According to optPBE-vdW, SrAu2Sn2 [I4/mmm] (on the lattice of SrAu2Al2) has a calculated band gap of 0.00 eV.

At the revPBE0 level, thortveitite (Sc₂Si₂O₇) [C2/m, No. 12] shows a calculated band gap of 7.20 eV.

According to HSE06, Zr₂DyN₃ [P-3m1, No. 164] has a calculated band gap of 0.00 eV.

According to GW (G0W0@HSE06), IrKS₂ [R3m, No. 160] (+3% strain applied along the [0001] axis) has a calculated band gap of 2.45 eV.